Computed values

Formula & Case & Method & Remark & O 1s BE shift vs. mean O BE of the defect-free film [eV] \\
\hline
amorphous InGaZnO4 & O atom (neighbours Ga at 1.84 Å (which has 4 O), Ga at 1.87 Å (5 O), In at 2.09 Å (5 O); 2.75 Å from the defect) at an O vacancy holding one H (charge +1; as H on metal; the missing O was bonded to 1 In, 1 Ga and 1 Zn; nearest metals Ga at 2.0 Å, In at 2.3 Å, Zn at 2.5 Å, Ga at 2.8 Å and Ga at 3.2 Å) & HSE06 ΔSCF on r2SCAN geometries & not checked against measurements; a learned potential made the glass; without the cell's charged background, about 0.2 eV higher per unit of positive charge & 0.37 \\